crystal & symmetry & functional & result & measured \\
\hline
CsZr$_5$N$_6$ & #194 & r²SCAN+rVV10 & incompressibility 180 GPa & - \\
Hf$_3$Au$_2$N$_2$(0001) surface & #166 & DFT (r2SCAN) & workfunction 4.29 eV & - \\
LiMnPO$_4$ & #63 & DFT (r2SCAN) & highest magnetic moment on any atom 4.20 μ_B; saturation magnetization 0.00 T; ferromagnetic stabilization energy relative to the lowest competing magnetic order -23 meV per magnetic atom & LiMnPO4 (olivine, Pnma): ordered moment 5.2 μB (for Mn, neutron diffraction) \\
MgSnO3 & R3c & DFT (r2SCAN) & crystallographic density D$_x$ 5.70 g/cm3; E$_{compound}$ − E$_{competing}$ phases 6 meV per atom; E$_{coh}$ 5.01 eV atom⁻¹ & - \\
rhombohedral YOF & #166 & DFT (r2SCAN) & shear modulus μ 70 GPa; modulus of elasticity in tension 180 GPa & - \\
Ca4MgO5 & R-3m & hybrid DFT (HSE06) & calculated E$_g$ (direct) 5.98 eV & - \\
CuHTe & P213 & r²SCAN+rVV10 & calculated band gap 1.42 eV & - \\
Sr3NiCu3 & C2/m & DFT (r2SCAN) & ΔE$_f$ 0.01 eV atom⁻¹ & - \\
CaC2-type BaO$_2$ & - & DFT (r2SCAN) & clamped-ion dielectric permittivity ε(∞) 3.36; min ω$_{opt}$(Γ) 169 cm⁻¹; max. Gamma-point phonon frequency (incl. LO/TO splitting) 908 cm⁻¹ & - \\
Lu$_3$Mg$_2$Ga$_2$TaO$_{12}$ & #88 & DFT (r2SCAN) & calculated E$_g$ (direct) 4.28 eV & - \\
La4AgCu3O4Se4 & P-42m & DFT (r2SCAN) & crystallographic density D$_x$ 6.87 g/cm3; E$_{compound}$ − E$_{competing}$ phases 14 meV per atom; E$_{coh}$ 5.44 eV atom⁻¹ & - \\
Fe$_2$SiN$_3$(001) surface & #36 & DFT (r2SCAN) & specific surface energy 1.34 J/m^2 & - \\
Ca$_2$Mo$_3$O$_8$ & #2 & r²SCAN+U+rVV10 & mean atomic volume 13.3 A^3/atom & - \\
BaTmCuS$_3$ & #11 & DFT (r2SCAN) & incompressibility 59 GPa & - \\
Zr$_3$Ta$_2$C$_2$N$_2$ & #164 & DFT (r2SCAN) & shear modulus μ 154 GPa; modulus of elasticity in tension 384 GPa & - \\
Li$_2$TlBiMgSe$_4$(0001) surface & #160 & DFT (r2SCAN) & specific surface energy 0.17 J/m^2 & - \\
MoB$_2$O$_6$(001) surface & #4 & r²SCAN+U+rVV10 & specific surface energy 0.34 J/m^2 & - \\
YCu$_2$ScTe$_2$Se$_2$ & #160 & hybrid DFT (HSE06) & calculated band gap 1.20 eV & - \\
KHf$_2$TiN$_4$ & #160 & DFT (r2SCAN) & mean atomic volume 12.6 A^3/atom & - \\
CaTl$_3$ & #221 & DFT (PBEsol) & magnetic moment per atom 0.00 Bohr magnetons per atom & - \\
CaEr3Ir7Si7 & P4/nmm & DFT (r2SCAN) & Wulff-averaged surface energy 1.01 J/m^2; dominant facet family's share of the equilibrium crystal shape (ECS) area 68 %; flatness of the minimum-surface-energy crystal shape 3.97; Wulff shape elongation 1; sphericity of the Wulff shape 0.67; 5 nm particle formation energy -0.938 eV atom⁻¹ & - \\
TaNbV$_{16}$N$_{18}$ & #38 & DFT (r2SCAN) & crystallographic density D$_x$ 7.05 g/cm3; E$_{compound}$ − E$_{competing}$ phases 28 meV per atom; E$_{coh}$ 6.18 eV atom⁻¹; density of states at the Fermi level 0.10 per eV per atom & - \\
TcIn$_{30}$CdSe$_{40}$S$_8$ & P1 & r²SCAN+rVV10 & highest magnetic moment on any atom 2.01 μ_B; saturation magnetization 0.00 T; ferromagnetic stabilization energy relative to the lowest competing magnetic order -1 meV per magnetic atom & - \\
Cs$_3$BSe$_3$(01-12) surface & #167 & DFT (r2SCAN) & VBM depth below vacuum (semi-local functional) 3.90 eV; semilocal EA 1.43 eV & - \\